DFT results

| Crystal | Space group | System | Method | Result |
|---|---|---|---|---|
| Fe8VZr3 | R3m | - | r²SCAN | modulus of rigidity 79 GPa; Young's modulus E 199 GPa |
| BeZnPb2As4 | I-4 | - | r²SCAN | mass per unit volume 6.56 g/cm^3; decomposition energy (negative if stable) 77 meV per atom; cohesive energy of the solid 2.91 eV atom⁻¹ |
| Sn10Lu11 | I4/mmm | - | r²SCAN | formation enthalpy -0.70 eV atom⁻¹ |
| Fe5Si | P-3m1 | - | r²SCAN | modulus of rigidity 50 GPa; Young's modulus E 138 GPa |
| C49 TiSi2 | Cmcm | (010) face | r²SCAN | γ_surf 1.80 J/m^2 |
| 1T'-TaTe2 | C2/m | - | r2SCAN+D4 | ω_p,mid/ω_p,max (principal values) 0.43; integrated solar absorptance A_sol of an optically flat surface 57 % |
| AsTeSe | C2/m | (20-1) face | r2SCAN+rVV10 | ionization potential (IP) 4.81 eV |
| pyrochlore Hf2Gd2O7 | - | - | r²SCAN | mass per unit volume 8.90 g/cm^3; decomposition energy (negative if stable) -1 meV per atom; cohesive energy of the solid 7.49 eV atom⁻¹ |
| AgV3O8 | P21/m | - | r²SCAN | bulk modulus B_0 61 GPa |
| CdCu2O4 | I41/a | (211) face | r2SCAN+U | γ_surf 1.31 J/m^2 |
| Hf3YN4 | R-3m | - | GGA-PBEsol | bulk modulus B_0 253 GPa |
| Ti3HfN4 | Pm-3m | - | r²SCAN | modulus of rigidity 190 GPa; Young's modulus E 468 GPa |